Calculated properties

Q: What does DD-RSH-CAM give for a substitutional In impurity at the C site (In(C)) in 4H-silicon carbide (Wyckoff 2b site, 4-fold coordinated by Si, mean neighbour distance 1.88 Å) (remark: this method missed its lab check on levels)?
A: The emission linewidth at 300 K for hole capture by the -1 charge state is 0.39 eV.